Computed values

PW91 gives a Pt2Mo-type VNi2(001) slab (3.8 Å thick layer) a density of states within about 0.2 eV of the Fermi level of 1.973 states/eV per atom.